Formula & Space group & Case & Method & Result & lab value \\
\hline
CsPaF6 & P6_3/mmc & - & DFT (r2SCAN) & total magnetic moment per atom 0.00 Bohr magnetons per atom & - \\
RbI2Br & P213 & - & r2SCAN+rVV10 & calculated band gap Eg 2.26 eV & - \\
NaLi2AlH6 & P1 & - & DFT (r2SCAN) & calculated band gap Eg 3.75 eV & - \\
TlAs4O6Br & P6/mmm & - & rev-vdW-DF2 & average volume per atom 18.5 Å³/atom & - \\
Pa5Bi3 & P63/mcm & - & r2SCAN+rVV10 & heat of formation -0.06 eV/atom & - \\
Be4BN & P4/mmm & - & DFT (r2SCAN) & bulk modulus 172 GPa & - \\
Pb2CrVO6 & P2_1/m & - & r2SCAN+U & average volume per atom 13.9 Å³/atom & - \\
OsPtAl2 & P4/mmm & - & DFT (r2SCAN) & density 13.31 g/cm3; E_hull (compound itself excluded from the hull) -16 meV/atom; atomization energy per atom 6.09 eV/atom; electronic density of states at the Fermi level N(EF) 0.13 per eV per atom & - \\
BaCuAs & P6_3/mmc & - & DFT (r2SCAN) & total magnetic moment per atom 0.00 Bohr magnetons per atom & - \\
HgCl & C2/c & - & r2SCAN+rVV10 & density 7.33 g/cm3; E_hull (compound itself excluded from the hull) 39 meV/atom; atomization energy per atom 1.73 eV/atom & Hg2Cl2 (I4/mmm): cohesive energy = 631.21 kJ/mol (298 K); Hg2Cl2 (tetragonal, I4/mmm): density = 7.15 g/cm³ (293 K) \\
CsYb2Br5 & I4/mcm & gap: own, wavelength: 589, thickness: 500 & r2SCAN+rVV10 with independent particles and r2SCAN+rVV10's gap & ion-clamped dielectric constant within the independent-particle approximation (IPA) 4.21 & - \\
BaFe4O5 & Immm & - & r2SCAN+U & largest atom-resolved magnetic moment 3.46 Bohr magnetons; μ0M 0.00 T; energetic preference for ferromagnetism over the lowest-lying alternative ordering -45 meV per magnetic atom & - \\
orthorhombic manganese orthovanadate & - & - & r2SCAN+U & density 4.24 g/cm3; E_hull (compound itself excluded from the hull) -18 meV/atom & - \\
Ra4CoO5 & P4/nmm & - & DFT (r2SCAN) & density 8.48 g/cm3; E_hull (compound itself excluded from the hull) 44 meV/atom; atomization energy per atom 4.73 eV/atom & - \\
CuPd2F6 & P2_1/c & - & hybrid DFT (HSE06) & calculated band gap Eg 3.22 eV & - \\
TlCuCl2F & Cmme & - & r2SCAN+rVV10 & density 5.93 g/cm3; E_hull (compound itself excluded from the hull) 50 meV/atom; atomization energy per atom 3.25 eV/atom & - \\
quadruple perovskite calcium copper ruthenate & - & - & DFT (PBE) & density 6.60 g/cm3; E_hull (compound itself excluded from the hull) 33 meV/atom; atomization energy per atom 4.91 eV/atom; electronic density of states at the Fermi level N(EF) 0.62 per eV per atom & - \\
nickel rhodite (NiRh2O4) & Imma & start: r²SCAN & DFT (r2SCAN) & energy gap Eg of the r²SCAN calculation used as input to G₀W₀ 0.75 eV & - \\
MnV4O5 & Cm & - & r2SCAN+U & total magnetic moment per atom 0.00 Bohr magnetons per atom & - \\
Li2Ni6B & P4/mmm & - & DFT (r2SCAN) & heat of formation -0.03 eV/atom & - \\
RhI2Cl & C2/m & - & r2SCAN+rVV10 & heat of formation -0.54 eV/atom & - \\
PbLuCuS3 & P21/m & - & r2SCAN+rVV10 & heat of formation -1.27 eV/atom & - \\
Sr4Fe3MoO12 & C2/m & - & r2SCAN+U & average volume per atom 12.3 Å³/atom & - \\
Co3Ni2Rh & P-62m & - & DFT (r2SCAN) & density 9.76 g/cm3; atomization energy per atom 4.84 eV/atom; electronic density of states at the Fermi level N(EF) 0.45 per eV per atom & - \\